Computed values

Task: estimate the SevenNet-l3i5 (machine-learned potential) result for the (100) facet of ordered Hf0.5Zr0.5O2 in Pmmn (5.4 Å thin film).
Answer: surface energy 1.60 J m-2

Q: What does HSE06@PBE give for the (10-10) surface of Mg3SSe2 in P-3m1 (9.8 Å film)?
A: The calculated E_gap is 1.62 eV.